We ran LDA on ordered Sn0.5Ge0.5Se0.75Te0.25 (space group Pm, #6) (remark: doubtful: the gap is so narrow that the bands may be inverted) and found that its harmonic average of the effective mass of holes over crystal directions is 0.183 mₑ.
We ran SCAN on NbYO4(0 0 1) surface (space group P2/c, #13) (10.5 Å film) (remark: doubtful: it includes the strain energy of another functional's geometry) and found that its E_surf is 1.1 J/m².
When ordered Sn0.5Ge0.5 (space group P6_3mc, #186) is calculated with PET-OMat-S (machine-learned potential), the heat of formation is 0.0 eV atom⁻¹.
When an In-on-Sn substitution (site 2 of 2) in Sn2ZrSSe5 (space group P3m1, #156) (1 in 8) is calculated with PET-OMat-S+D3(BJ) (machine-learned potential), the ΔE_sub is 0.4 eV.